First-principles data

When Pd4Pt16As5Se11 [P1] is calculated with r²SCAN, the modulus of elasticity in shear is 46 GPa and the elastic modulus (E) is 124 GPa.

We ran r²SCAN on Pt3Na2P [R-3m] and found that its modulus of elasticity in shear is 59 GPa and its elastic modulus (E) is 153 GPa.

When Cu9Be5AuSi5S20 [I-4] is calculated with r²SCAN, the modulus of elasticity in shear is 45 GPa and the elastic modulus (E) is 116 GPa.

When TiAl2MgO6 [R3] is calculated with r²SCAN+U, the modulus of elasticity in shear is 122 GPa and the elastic modulus (E) is 307 GPa.